Simulation summary

| Crystal | Theory | Remark | Electron barrier [eV] | Hole barrier [eV] |
|---|---|---|---|---|
| Sc₃Si₅–Si (100) interface | r2SCAN with HSE06 band edges | this method failed its lab check | 0.04 | 1.08 |
| Ti3SiC2 on BP(110) | r2SCAN with HSE06 band edges | this method failed a lab check: a barrier's change between two contacts on one III–V crystal; this method failed a lab check: a barrier's change between two nitrides or other such compounds on Si or Ge | 1.20 | 0.74 |
| Cu₂SnTe₃ (010) on a BaHfN₂ (001) substrate | r2SCAN+rVV10 with HSE06 band edges | this method failed a lab check: a barrier's change between two metals on one substrate | 1.36 | 0.78 |
| Zr₂Si–Si (111) interface, with H segregated at the interface | r2SCAN with HSE06 band edges | this method failed its lab check | 0.42 | 0.70 |